gaseous MgCp(NHtBu), name: (tert-butylamido)(cyclopentadienyl)magnesium by ωB97X-D3(BJ) -> net atomic charge of magnesium in the Hirshfeld scheme 0.54 e, cyclopentadienyl Hirshfeld charge q(Cp) -0.22 e, Hirshfeld group charge of t-BuNH -0.32 e
gaseous MgCp(NEt2), name: (cyclopentadienyl)(diethylamido)magnesium by ωB97X-D3(BJ) -> net atomic charge of magnesium in the Hirshfeld scheme 0.53 e, cyclopentadienyl Hirshfeld charge q(Cp) -0.22 e, Hirshfeld charge of the diethylamido group -0.31 e